According to PBEsol ΔSCF on HSE06 geometries, an Al atom (bonded to 1 H at 1.61 Å and 4 O at 1.83 to 1.99 Å; bonded to the added H; 4.7 Å into the amorphous Al2O3 from the interface at the Ga face (0001) of GaN) at interstitial H (charge -1; 4.2 Å into the amorphous Al2O3 from the interface at the Ga face (0001) of GaN) in a stack of Al2O3 on GaN(0001) (remark: atoms' shifts narrowly missed their lab check; one small model of the interface; the glass has partly ordered; the frozen core made Al's shifts 12% off in test molecules) has an E_B(Al 2p, with defect) − E_B(Al 2p, same atom without defect) of -1.35 eV, an initial-state term of ΔE_B(Al 2p) relative to the same atom in the defect-free model of -1.14 eV and a final-state component of the Al 2p CLS vs. the same atom in the defect-free cell of -0.21 eV.
At the LAK ΔSCF on r²SCAN geometries level, an Al atom (bonded to 5 O at 1.79 to 2.01 Å and 1 Cl at 2.49 Å; bonded to the added Cl; 3.5 Å into the amorphous Al2O3 from the electrode's outer plane) at interstitial Cl (2.2 Å into the amorphous Al2O3 from the electrode's outer plane) in a stack of amorphous Al2O3 between Mo(110) electrodes with 6.2 more O per nm² (remark: atoms' shifts narrowly missed their lab check; one small model of the interface; the stack has a lower, rebuilt form; includes a wider rearrangement of the stack; the frozen core made Al's shifts 12% off in test molecules) shows an E_B(Al 2p, with defect) − E_B(Al 2p, same atom without defect) of -0.16 eV.
At the PBEsol ΔSCF on r²SCAN geometries level, Si replacing Al next to a vacancy on the O sublattice in rhombohedral LaAlO₃ (charge +1, atom: Al with 5 O at 1.84 to 1.88 Å, 2.0 Å from the defect) (remark: such values missed their lab check, which had only other elements) shows an Al 2p core-level shift relative to the perfect crystal of -0.11 eV.
At the PBEsol ΔSCF on r²SCAN geometries level, Ca on Al's site next to F on O's site in α-Al2O3 in R-3c (charge -2, atom: Al with 1 F at 1.79 Å and 5 O at 1.89 to 2.02 Å, 1.8 Å from the defect) (remark: such values missed their lab check, which had only other elements) shows an Al 2p core-level shift relative to the perfect crystal of -1.08 eV.
At the r²SCAN ΔSCF on HSE06 geometries level, an Al atom (bonded to 4 O at 1.71 to 1.81 Å; 2.5 Å from the defect's centre; 0.7 Å into the amorphous Al2O3 from the interface) at an O vacancy (charge +2; 1.9 Å into the amorphous Al2O3 from the interface) in a stack of amorphous Al₂O₃ film on bixbyite-phase In₂O₃(001) (remark: atoms' shifts narrowly missed their lab check; one small model of the interface; includes a wider rearrangement of the stack; the frozen core made Al's shifts 12% off in test molecules) shows an E_B(Al 2p, with defect) − E_B(Al 2p, same atom without defect) of 0.56 eV.
At the PBEsol ΔSCF on HSE06 geometries level, an Al atom (bonded to 1 H at 1.76 Å and 4 O at 1.78 to 1.96 Å; bonded to the added H; 1.6 Å into the amorphous Al2O3 from the interface at the Si face (0001) of 4H-SiC) at interstitial H (charge -1; 2.8 Å into the amorphous Al2O3 from the interface at the Si face (0001) of 4H-SiC) in a stack of Al₂O₃ film on (0001)-oriented 4H-SiC (remark: atoms' shifts narrowly missed their lab check; one small model of the interface; includes a wider rearrangement of the stack; atoms move off their sites; the frozen core made Al's shifts 12% off in test molecules) shows a core-level shift (CLS) of Al 2p from its mean binding energy inside the pristine (defect-free) amorphous Al₂O₃ of -0.94 eV, an initial-state component of the Al 2p binding-energy shift, referenced to the average peak position inside the pristine a-Al₂O₃ of -0.63 eV and a core-hole screening part of the aluminum 2p XPS peak shift from the mean position inside the defect-free amorphous Al₂O₃ layer of -0.31 eV.